Simulation summary

Q: What does r2SCAN meta-GGA give for Sr2SiS4 in P2_1, No. 4?
A: The hydrostatic piezoelectric strain constant is 26.6 pC/N, the minimum principal piezoelectric strain coefficient for a field along the polar axis is -11.3 pC/N, the maximum shear-mode piezoelectric charge coefficient is 43.6 pC/N and the k²_max (thickness-shear mode) is 16.3 %.

Q: What does r²SCAN+rVV10 give for NaLi3Zn2Cl8 in P1, No. 1?
A: The hydrostatic piezoelectric strain constant is 1.4 pC/N, the maximum shear-mode piezoelectric charge coefficient is 54.7 pC/N and the k²_max (thickness-shear mode) is 23.8 %.

Task: estimate the r2SCAN meta-GGA result for KZn4Sb3O12 in R3.
Answer: hydrostatic piezoelectric strain constant 0.3 pC/N, minimum principal piezoelectric strain coefficient for a field along the polar axis -0.5 pC/N, maximum shear-mode piezoelectric charge coefficient 9.0 pC/N and k²_max (thickness-shear mode) 2.7 %

Task: estimate the r2SCAN meta-GGA result for Ca3Mg3Te2O12 in R3, No. 146.
Answer: hydrostatic piezoelectric strain constant 9.5 pC/N, minimum principal piezoelectric strain coefficient for a field along the polar axis -1.8 pC/N, maximum shear-mode piezoelectric charge coefficient 11.4 pC/N and k²_max (thickness-shear mode) 7.6 %